VWC (space group Pmn2_1) by DFT (PBEsol) → electrical resistivity at 300 K 17.9 micro-ohm cm